Computed values

r2SCAN gives Th2Ge [I4/mcm] a number of electrons in occupied 4p states per Ge atom of 2.7 and a mean energy of the filled germanium 4p states measured from the Fermi level of -2.29 eV.
r²SCAN+rVV10 predicts that SnSb7 [Pm] has a number of electrons in occupied 5s states per Sn atom of 1.6, a mean energy of the filled tin 5s states measured from the Fermi level of -6.80 eV, a number of electrons in occupied 5p states per Sn atom of 2.4, a mean energy of the filled tin 5p states measured from the Fermi level of -3.15 eV, a number of electrons in occupied 5s states per Sb atom of 1.8 and a mean energy of the filled antimony 5s states measured from the Fermi level of -9.23 eV.
r2SCAN gives MgRuRhSn [F-43m] a number of electrons in occupied 4d states per Ru atom of 7.8, a mean energy of the filled ruthenium 4d states measured from the Fermi level of -1.73 eV, a number of electrons in occupied 4d states per Rh atom of 8.6, a mean energy of the filled rhodium 4d states measured from the Fermi level of -2.35 eV, a number of electrons in occupied 5s states per Sn atom of 1.3 and a mean energy of the filled tin 5s states measured from the Fermi level of -8.34 eV.
r2SCAN gives E-Al18Cr2Mg3 a number of electrons in occupied 3d states per Cr atom of 5.6, a mean energy of the filled chromium 3d states measured from the Fermi level of -2.11 eV, a number of electrons in occupied 3p states per Al atom of 2.3 and a mean energy of the filled aluminum 3p states measured from the Fermi level of -4.25 eV.